Computed values

Crystal; Symmetry; Case; Theory; Remark; Adsorption energy of H2O less that of NH3 by r2SCAN [eV]
C15 ZrMo₂; #227; -; r2SCAN; +0.00 eV and +0.10 eV on other faces; 0.24
Ni₂₆Pt₅AuSnGe₃₀B; #6; slab: large; r2SCAN; +0.36 eV on another face; 0.78
Ir₄Ge₃B; #6; slab: large; r2SCAN; +0.90 eV on another face; 0.69